DFT results

Crystal	Symmetry	System	Functional	Surface energy γ [J/m2]
(11-20) Ta2NbWC4 surface	R3m	6.2 Å thick film	PET-OMAD-S (machine-learned potential)	3.10